First-principles data

| Compound | Symmetry | Functional | Result |
|---|---|---|---|
| BaSn2Bi | Cm | r2SCAN+rVV10 | average partial charge on barium by Bader partitioning 1.20 e; average partial charge on tin by Bader partitioning -0.38 e; average partial charge on bismuth by Bader partitioning -0.45 e |
| HfTi2Au6 | C2/m | r²SCAN | Ti quadrupolar coupling constant CQ (absolute value) 8.63 MHz; highest NQR transition frequency for Ti 1.74 MHz |